DFT (PBEsol) run on MgHg₃ZnTe₅ in R3m, under 1.5 GPa pressure finished: V/N = 31.9 Å³ per atom
PET-OMAD-S (machine-learned potential) run on Ti₂RuZn in P4/mmm, [001] axis strained uniaxially by -2% finished: lowest Γ-point phonon frequency excluding acoustic modes (imaginary reported as negative) = 149.2 1/cm
DFT (PBEsol) run on VMo₃Cu₄Al₄ in I4mm, under 16 GPa pressure finished: DOS near EF (about ±0.4 eV) = 0.479 states/eV per atom
DFT (r2SCAN) run on GaAl₂BN₄ in Pm (remark: doubtful) finished: directional harmonic mean hole mass ⟨1/mh*⟩⁻¹ = 0.762 m_0
optB88-vdW run on AuPSe₂ in Pm finished: DOS near EF (about ±0.4 eV) = 0.190 states/eV per atom
BEEF-vdW run on HfZrSi in P6₃/mmc finished: E_f = -0.54 eV per atom
DFT (PBEsol) run on Ba2RuZnO6 in Fm-3m, +2% uniaxial strain along [111], other dimensions held (remark: not the ground state) finished: computed VBM–CBM gap = 0.00 eV
rVV10 run on ZnBiI in Cmcm, [001] axis strained uniaxially by -0.8% finished: V/N = 36.9 Å³ per atom
DFT (PBEsol) run on Li2MgGeTe4 in I-4, -1% biaxial strain in the (001) plane (remark: without LO-TO splitting) finished: highest optical phonon frequency at Γ = 342 1/cm
hybrid DFT (HSE06) run on Nb₂Ir₃Pt₃ in Fmmm finished: longitudinal wave velocity of the polycrystalline aggregate = 5.366 km/s, transverse sound velocity vt of the polycrystalline aggregate = 2.964 km/s, Debye temperature derived from elastic moduli = 398.5 K
hybrid DFT (HSE06) run on Mg₂Zn₂SnSiO₈ in C2/m finished: V/N = 10.5 Å³ per atom
DFT (PBEsol) run on VNb₃ in P4/mmm finished: lowest Γ-point phonon frequency excluding acoustic modes (imaginary reported as negative) = 147.1 1/cm, basal-plane resistivity due to electron-phonon scattering at 300 K = 26.64 uOhm cm, phonon-induced electrical resistivity in the c direction at 300 K = 25.95 uOhm cm, e-ph coupling constant = 1.579, conduction-electron mean free path at 300 K = 1.812 nm
PET-MAD-S 1.6 (machine-learned potential) run on In₄As₂PSb in I4̄, (001) biaxial strain, ε∥ = +2%, ε⊥ = 0 finished: energy difference ΔE with respect to the unstrained lattice = 8.304 meV atom⁻¹, avg. in-plane stress (+ = tension) = 2.194 GPa
rev-vdW-DF2 run on Hf₂InAl in I4̄m2 finished: DOS near EF (about ±0.2 eV) = 0.413 states/eV per atom, average Fermi velocity = 3.606 10⁵ m/s
DFT (PBEsol) run on Cd₂HgZn₃Se₆ in P3m1 (remark: doubtful: the gap is so narrow that the bands may be inverted) finished: electron effective mass m* = 0.04 m_0
MS2 run on K₂ZrH₆ in P6̄2m finished: computed VBM–CBM gap = 4.00 eV
DFT (PBEsol) run on Re₂GaC in R3m finished: DOS near EF (about ±0.2 eV) = 0.788 states/eV per atom, average Fermi velocity = 3.605 10⁵ m/s
SCAN run on Sn₂GeSi in Pmm2, -2.25% axial strain along [010] at fixed cross-section finished: DOS near EF (about ±0.2 eV) = 0.046 states/eV per atom
DFT (r2SCAN) run on YRhAuCu in Pmmm, in the YRhAuAg lattice finished: avg. NN distance rNN = 2.865 Å, mean bond length between the Cu site and its 12 nearest neighbours = 2.955 Å
DFT (r2SCAN) run on AuPd₄ in I4/mmm finished: ρ_calc = 13.30 g/cm^3, avg. NN distance rNN = 2.722 Å, lattice parameter along the a axis = 3.269 Å, unit-cell edge length c = 14.54 Å, average distance from the Pd site to its first coordination shell = 2.893 Å
DFT (PBEsol) run on Hf₃VC₄ in Pm3̄m finished: Hill-averaged Poisson ratio = 0.203, longitudinal wave velocity of the polycrystalline aggregate = 6.638 km/s, transverse sound velocity vt of the polycrystalline aggregate = 4.050 km/s, Debye temperature derived from elastic moduli = 591.1 K
DFT (PBEsol) run on Cd2MnSe3 in P63mc (remark: not the ground state) finished: modulus of rigidity (Hill average) = 14.02 GPa, VRH-averaged elastic modulus E = 38.66 GPa, C11 = 73.42 GPa, C12 = 46.78 GPa, C13 = 39.18 GPa, C33 = 80.39 GPa
DFT (PBEsol) run on InBi in I4/m finished: lattice parameter along the a axis = 12.12 Å, unit-cell edge length c = 3.204 Å, ρ_calc = 9.133 g/cm^3, avg. NN distance rNN = 3.147 Å
DFT (PBEsol) run on 4H-SiC in P63mc, at 5 GPa finished: compression modulus = 242 GPa; vs measured: SiC (4H, P63mc) at ambient pressure: bulk modulus = 220 GPa (300 K)
rev-vdW-DF2 run on LaInS₂ in P6₃/mmc finished: computed smallest valence-to-conduction band gap at the same k-point = 1.876 eV
DFT (PBEsol) run on RbLiZnF₆ in P312, [0001] axis strained uniaxially by +1.5% finished: lowest Γ-point phonon frequency excluding acoustic modes (imaginary reported as negative) = 63.00 1/cm
DFT (r2SCAN) run on Ac₂SH₄ in R3̄m finished: V/N = 16.7 Å³ per atom
DFT (PBEsol) run on HfZr₂VN₄ in Pmmm finished: DOS near EF (about ±0.2 eV) = 0.448 states/eV per atom, spin polarization near EF = 19.22 %, largest atomic spin magnetic moment = 1.011 μB
hybrid DFT (HSE06) run on CoCuAg8 in Cmmm, on the lattice of CoCuPt8 finished: net spin moment = 0.19 Bohr magnetons per atom
DFT (r2SCAN) run on Ga3AlP2As2 in Fmm2, +3.6% shear strain between [010] and [001] (remark: without LO-TO splitting) finished: highest optical phonon frequency at Γ = 423 1/cm
DFT (r2SCAN) run on Cu₂PtNi in Pmmm finished: Debye temperature derived from elastic moduli = 318.6 K
DFT (r2SCAN) run on SrMg₂Ti₂O₇ in Imm2, [100] axis strained uniaxially by -3% finished: static relative permittivity = 45.6